Task: estimate the r2SCAN+rVV10 result for CsHfPS5 (P-1).
Answer: hole effective mass at 17° from [1−1−1] 2.3 m₀, hole effective mass at 14° from [11−1] 2.9 m₀ and hole effective mass at 17° from [101] 4.7 m₀

Task: estimate the DFT-r2SCAN result for Sr2SmPaO6 (P21/c).
Answer: effective hole mass parallel to b 1.4 m₀, mh at 5° to [100] 1.7 m₀ and hole effective mass at 5° from the c* axis 4.4 m₀